First-principles data

According to PBEsol ΔSCF on r²SCAN+rVV10 geometries, a surface As atom (bonded to 3 Ga, and to Ti of the adsorbate; 0.2 Å below the adsorbate-free surface's top heavy atom) beside the adsorbed product of the step Ti(NMe2)4 → Ti(NMe2)3* + NMe2* on pristine GaAs (110) facet (coverage 0.74 per nm²) (remark: its lab check passed, but had no case like this; the product may have lower forms) has a core-level As 3d5/2 binding-energy shift (relative to the substrate's own line) of 0.01 eV.